Simulation summary

compound; symmetry; case; functional; remark; result
W4TcP5; C2; (31-1) surface; RPBE; on the W4Tc side of (31−1), nearest to P and W; DFT-RPBE N2 dissociation barrier starting from the gas-phase molecule 1.25 eV
La2PdAu; Amm2; (001) surface; RPBE; -; "DFT-RPBE N2 dissociation barrier starting from the gas-phase molecule 0.33 eV; ΔE‡(N2* dissociation, RPBE) 0.73 eV; N2 dissociation TS energy (RPBE) 0.33 eV; RPBE molecular adsorption energy of N2 -0.40 eV; RPBE dissociative adsorption energy of N2 (adjacent fragments) -0.98 eV"
ScThSb; No. 139; (001) slab; RPBE; on (001), nearest to Th; "DFT-RPBE N2 dissociation barrier starting from the gas-phase molecule 0.02 eV; ΔE‡(N2* dissociation, RPBE) 1.07 eV; N2 dissociation TS energy (RPBE) 0.02 eV; RPBE dissociative adsorption energy of N2 (adjacent fragments) -2.85 eV"
Sn3La7C2; No. 139; (001) slab; RPBE; on (001), nearest to La and Sn; "DFT-RPBE N2 dissociation barrier starting from the gas-phase molecule 1.36 eV; N2 dissociation TS energy (RPBE) 1.36 eV"
La2RhPd; Amm2; (001) surface; RPBE; -; "DFT-RPBE N2 dissociation barrier starting from the gas-phase molecule 1.01 eV; N2 dissociation TS energy (RPBE) 1.01 eV; RPBE dissociative adsorption energy of N2 (adjacent fragments) -0.51 eV"
Os2ThB2; No. 70; (111) slab; RPBE; on (111), nearest to B and Th; DFT-RPBE N2 dissociation barrier starting from the gas-phase molecule 0.69 eV
Ir2Rh2Os; No. 12; (112) slab; RPBE; on (112), nearest to Ir and Os; "DFT-RPBE N2 dissociation barrier starting from the gas-phase molecule 1.84 eV; ΔE‡(N2* dissociation, RPBE) 2.19 eV; N2 dissociation TS energy (RPBE) 1.84 eV; RPBE dissociative adsorption energy of N2 (adjacent fragments) -0.13 eV"
ZrMoRu2As2; P21/m; (101) surface; RPBE; on (101), nearest to Ru; "DFT-RPBE N2 dissociation barrier starting from the gas-phase molecule 1.30 eV; ΔE‡(N2* dissociation, RPBE) 1.97 eV; N2 dissociation TS energy (RPBE) 1.30 eV"
Nb3GeN; No. 63; (130) slab; RPBE; on (130), nearest to Nb; "DFT-RPBE N2 dissociation barrier starting from the gas-phase molecule 1.20 eV; ΔE‡(N2* dissociation, RPBE) 1.50 eV; N2 dissociation TS energy (RPBE) 1.20 eV; RPBE dissociative adsorption energy of N2 (adjacent fragments) -1.16 eV"
GaPdLaCa; No. 38; (001) slab; RPBE; on the La side of (001), nearest to Ga; "DFT-RPBE N2 dissociation barrier starting from the gas-phase molecule 0.30 eV; ΔE‡(N2* dissociation, RPBE) 0.66 eV; N2 dissociation TS energy (RPBE) 0.30 eV; RPBE dissociative adsorption energy of N2 (adjacent fragments) -1.36 eV"
Ga2NiLa; No. 65; (131) slab; RPBE; on (131), nearest to Ga; "DFT-RPBE N2 dissociation barrier starting from the gas-phase molecule 0.68 eV; ΔE‡(N2* dissociation, RPBE) 1.04 eV; N2 dissociation TS energy (RPBE) 0.68 eV"
RuLaGe; No. 129; (001) slab; RPBE; -; "DFT-RPBE N2 dissociation barrier starting from the gas-phase molecule 1.88 eV; ΔE‡(N2* dissociation, RPBE) 2.08 eV; N2 dissociation TS energy (RPBE) 1.88 eV; RPBE molecular adsorption energy of N2 -0.20 eV; RPBE dissociative adsorption energy of N2 (adjacent fragments) -0.26 eV"
RhLaSi; No. 198; (110) slab; RPBE; on (110), nearest to Rh and Si; "DFT-RPBE N2 dissociation barrier starting from the gas-phase molecule 0.41 eV; ΔE‡(N2* dissociation, RPBE) 0.84 eV; N2 dissociation TS energy (RPBE) 0.41 eV; RPBE dissociative adsorption energy of N2 (adjacent fragments) -0.76 eV"
GaRuLa; No. 129; (001) slab; RPBE; on (001), nearest to Ga and Ru; "DFT-RPBE N2 dissociation barrier starting from the gas-phase molecule 1.86 eV; ΔE‡(N2* dissociation, RPBE) 1.97 eV; N2 dissociation TS energy (RPBE) 1.86 eV"
Ni3Mg3Tb2; No. 8; (001) slab; RPBE; on the Tb side of (001), nearest to Ni; "DFT-RPBE N2 dissociation barrier starting from the gas-phase molecule 0.64 eV; ΔE‡(N2* dissociation, RPBE) 1.24 eV; N2 dissociation TS energy (RPBE) 0.64 eV; RPBE dissociative adsorption energy of N2 (adjacent fragments) -0.72 eV"
CaAgAl2; Cmcm; (010) surface; RPBE; on (010), nearest to Al; "DFT-RPBE N2 dissociation barrier starting from the gas-phase molecule 0.86 eV; ΔE‡(N2* dissociation, RPBE) 1.04 eV; N2 dissociation TS energy (RPBE) 0.86 eV; RPBE dissociative adsorption energy of N2 (adjacent fragments) 0.18 eV"
NbGa2; I41/amd; (116) surface; RPBE; -; "DFT-RPBE N2 dissociation barrier starting from the gas-phase molecule 1.27 eV; ΔE‡(N2* dissociation, RPBE) 1.74 eV; N2 dissociation TS energy (RPBE) 1.27 eV; RPBE molecular adsorption energy of N2 -0.47 eV; RPBE dissociative adsorption energy of N2 (adjacent fragments) -0.59 eV"
ThCo2GeAs; I4mm; (001) surface; RPBE; on the Th side of (001), nearest to Ge and Th; "DFT-RPBE N2 dissociation barrier starting from the gas-phase molecule 0.35 eV; ΔE‡(N2* dissociation, RPBE) 0.90 eV; N2 dissociation TS energy (RPBE) 0.35 eV"
RuErSi; No. 62; (101) slab; RPBE; on (101), nearest to Ru and Si; "DFT-RPBE N2 dissociation barrier starting from the gas-phase molecule 0.50 eV; ΔE‡(N2* dissociation, RPBE) 1.29 eV; N2 dissociation TS energy (RPBE) 0.50 eV; RPBE dissociative adsorption energy of N2 (adjacent fragments) -0.79 eV"
Os2PrB2; No. 70; (111) slab; RPBE; on (111), nearest to B and Os; "DFT-RPBE N2 dissociation barrier starting from the gas-phase molecule 0.38 eV; ΔE‡(N2* dissociation, RPBE) 1.43 eV; N2 dissociation TS energy (RPBE) 0.38 eV; RPBE dissociative adsorption energy of N2 (adjacent fragments) -0.89 eV"
Heusler FeCo2Ge; -; (210) slab; RPBE; -; "DFT-RPBE N2 dissociation barrier starting from the gas-phase molecule 1.34 eV; ΔE‡(N2* dissociation, RPBE) 1.82 eV; N2 dissociation TS energy (RPBE) 1.34 eV; RPBE molecular adsorption energy of N2 -0.47 eV; RPBE dissociative adsorption energy of N2 (adjacent fragments) 0.63 eV"
Ga2BeRu2La; No. 123; (001) slab; RPBE; on (001), nearest to Be and Ga; "DFT-RPBE N2 dissociation barrier starting from the gas-phase molecule 1.67 eV; ΔE‡(N2* dissociation, RPBE) 1.86 eV; N2 dissociation TS energy (RPBE) 1.67 eV; RPBE dissociative adsorption energy of N2 (adjacent fragments) 0.33 eV"
Ru5V2TiGe2; No. 160; (11-20) slab; RPBE; on (11−20), nearest to Ru; DFT-RPBE N2 dissociation barrier starting from the gas-phase molecule 0.18 eV
RhNi7Th2P; No. 38; (010) slab; RPBE; -; "DFT-RPBE N2 dissociation barrier starting from the gas-phase molecule 0.11 eV; ΔE‡(N2* dissociation, RPBE) 1.09 eV; N2 dissociation TS energy (RPBE) 0.11 eV; RPBE molecular adsorption energy of N2 -0.98 eV; RPBE dissociative adsorption energy of N2 (adjacent fragments) -0.89 eV"
Ru2Ni6Th2P; No. 38; (010) slab; RPBE; -; "DFT-RPBE N2 dissociation barrier starting from the gas-phase molecule 0.01 eV; ΔE‡(N2* dissociation, RPBE) 1.06 eV; N2 dissociation TS energy (RPBE) -0.45 eV; RPBE molecular adsorption energy of N2 -1.52 eV; RPBE dissociative adsorption energy of N2 (adjacent fragments) -1.38 eV"
Y2Rh2Al; C2/c; (11-1) surface; RPBE; on (11−1), nearest to Rh and Y; "DFT-RPBE N2 dissociation barrier starting from the gas-phase molecule 0.08 eV; ΔE‡(N2* dissociation, RPBE) 0.90 eV; N2 dissociation TS energy (RPBE) 0.08 eV; RPBE dissociative adsorption energy of N2 (adjacent fragments) -0.83 eV"
LaCuPb; P63mc; (10-12) surface; RPBE; on the Cu side of (10−12), nearest to Cu; "DFT-RPBE N2 dissociation barrier starting from the gas-phase molecule 0.75 eV; ΔE‡(N2* dissociation, RPBE) 1.05 eV; N2 dissociation TS energy (RPBE) 0.75 eV"